Calculated properties

HSE gives Mg₂Sn₃S₅ (R-3m, no. 166) a formation energy of -0.8 eV atom⁻¹. PET-OMAD-S (machine-learned potential) predicts that Tl3InP2As2 (C2) has a formation energy of 0.1 eV atom⁻¹.